Calculated properties

- Nb2VCN2 [I4/mmm]: GGA-PBE density of states within about 0.4 eV of the Fermi energy 0.544 states/eV per atom
- rutile-type rhodium(IV) oxide, neutral H at an interstitial site (H_i), 24-atom cell: GGA-PBE density of states within about 0.4 eV of the Fermi energy 0.559 states/eV per atom
- HfMoN2 [P-6m2], Zr incorporated on the Hf sublattice (ZrHf), 25% Zr: PBE+SOC (remark: doubtful: differences from other cells or methods may come from unequal k-meshes, smearings or other settings) density of states within about 0.4 eV of the Fermi energy 0.549 states/eV per atom
- NbScSe2Te2, Sn incorporated on the Sc sublattice (SnSc) in a sheet, 16.7% Sn: GGA-PBE density of states within about 0.4 eV of the Fermi energy 0.422 states/eV per atom